r2SCAN+rVV10 predicts that glassy Al0.7Hf0.13Si0.09La0.08O1.447N0.109 (remark: a learned potential made the glass) has a specific heat capacity in the harmonic approximation at 100 K of 0.175 kJ/(kg K), a specific heat capacity in the harmonic approximation at 150 K of 0.289 kJ/(kg K), a specific heat capacity in the harmonic approximation at 200 K of 0.387 kJ/(kg K), a specific heat capacity in the harmonic approximation at 250 K of 0.467 kJ/(kg K), a specific heat capacity in the harmonic approximation at 300 K of 0.530 kJ/(kg K) and a specific heat capacity in the harmonic approximation at 400 K of 0.617 kJ/(kg K).
r2SCAN+rVV10 gives glassy Si51.2N48.8 (at.%, density 3.1 g/cm³) (remark: a learned potential made the glass; this method failed its lab check; its conductivities tend to be low) a κAF(100 K) of 0.499 W/mK, a κAF(150 K) of 0.797 W/mK, a κAF(200 K) of 1.02 W/mK, a κAF(250 K) of 1.17 W/mK, a κAF(400 K) of 1.43 W/mK and a κAF(500 K) of 1.51 W/mK.
r2SCAN with HSE06's shift gives amorphous Sb46Te54 (remark: a learned potential made the glass; this method failed a lab check: Tauc gap, between like materials) a computed E_Tauc of 0.558 eV.
r2SCAN+rVV10 predicts that amorphous Si21Ag15Te56Se8 (remark: a learned potential made the glass; its conductivities tend to be high) has an amorphous limit of thermal conductivity (Cahill–Pohl) at 300 K of 0.30 W/mK, a high-temperature minimum thermal conductivity (Cahill model) of 0.31 W/mK, a longitudinal acoustic (LA) sound velocity vLA of 2.62 km/s and a vT of 1.40 km/s.
DFT-HSE06 gives Y on the Ta site in glassy Ta28.57O71.43 (at.%) (averaged over sites) (remark: this method failed its lab check; a learned potential made the glass) a (−/0) defect level above the top of the valence band of 2.39 eV, a (−/0) defect level below the bottom of the conduction band of 2.49 eV, a (2−/−) defect level above the top of the valence band of 1.31 eV, a (2−/−) defect level below the bottom of the conduction band of 3.58 eV, a (2−/0) defect level above the top of the valence band of 1.85 eV and a (2−/0) defect level below the bottom of the conduction band of 3.03 eV.
r2SCAN+rVV10 predicts that glassy (In2O3)0.267(ZnO)0.533(Ga2O3)0.067(SnO2)0.133 (remark: a learned potential made the glass) has an electronic dielectric constant of 4.33 and an ε(0) of 15.5.
r2SCAN+rVV10 gives glassy (HfO2)0.655(La2O3)0.145(Al2O3)0.067(TiO2)0.133 (remark: a learned potential made the glass) a specific heat capacity in the harmonic approximation at 500 K of 0.377 kJ/(kg K) and a specific heat capacity in the harmonic approximation at 600 K of 0.389 kJ/(kg K).
r2SCAN+rVV10 predicts that amorphous Hf50Lu28La22 oxide (remark: a learned potential made the glass) has a ρ of 8.59 g/cm³.
a learned potential predicts that amorphous As27Ge20Si10Te43 has a ρ of 4.891 g/cm³, a number density n of 31.867 atoms/nm³ and a MCN of 2.920.
r2SCAN+rVV10 gives glassy C71H15Si14 (density 2.812 g/cm³) (remark: a learned potential made the glass; the glass is under strong stress) an amorphous limit of thermal conductivity (Cahill–Pohl) at 300 K of 1.9 W/mK, a high-temperature minimum thermal conductivity (Cahill model) of 3.8 W/mK, a longitudinal acoustic (LA) sound velocity vLA of 12.1 km/s and a vT of 7.10 km/s.
r2SCAN+rVV10 gives glassy B47N41H12 (density 2.816 g/cm³) (remark: a learned potential made the glass; the glass is under strong stress; this method failed its lab check; its conductivities tend to be low) a κAF(600 K) of 2.82 W/mK.
r2SCAN+rVV10 predicts that glassy (Nb2O5)0.058(TeO2)0.942 (remark: a learned potential made the glass) has an amorphous limit of thermal conductivity (Cahill–Pohl) at 300 K of 0.57 W/mK, a high-temperature minimum thermal conductivity (Cahill model) of 0.60 W/mK, a longitudinal acoustic (LA) sound velocity vLA of 3.17 km/s and a vT of 1.79 km/s.
r2SCAN+rVV10 predicts that amorphous Hf51Al49 oxynitride with 14% N (remark: a learned potential made the glass) has an average Born dynamical charge of aluminum of 2.96 e, an average Born dynamical charge of hafnium of 4.70 e, an average Born dynamical charge of nitrogen of -2.76 e and an average Born dynamical charge of oxygen of -2.28 e.
r2SCAN+rVV10 gives glassy (ZrO2)0.75(Y2O3)0.25 (remark: a learned potential made the glass; this method failed its lab check; its conductivities tend to be low) a κAF(100 K) of 0.495 W/mK, a κAF(150 K) of 0.694 W/mK, a κAF(200 K) of 0.832 W/mK, a κAF(250 K) of 0.926 W/mK, a κAF(400 K) of 1.07 W/mK and a κAF(500 K) of 1.11 W/mK.
r2SCAN+rVV10 gives amorphous Ge22Se39Te39 (remark: a learned potential made the glass; this method failed its lab check; its conductivities tend to be low) a κAF(100 K) of 0.115 W/mK, a κAF(150 K) of 0.120 W/mK, a κAF(200 K) of 0.122 W/mK, a κAF(250 K) of 0.123 W/mK, a κAF(400 K) of 0.125 W/mK and a κAF(500 K) of 0.125 W/mK.
r2SCAN+rVV10 gives glassy As17Sb23P9Se51 (at.%) (remark: a learned potential made the glass; this method failed its lab check; its conductivities tend to be low) a κAF(600 K) of 0.161 W/mK.